DFT results

Crystal	Space group	Functional	Remark	Result
RbLiCoSe2	I-4m2	GGA-PBEsol	not the ground state	mean atomic volume 22.3 Å³ per atom
Al6Se5S	P3m1	DFT-LDA	-	theoretical Eg 1.23 eV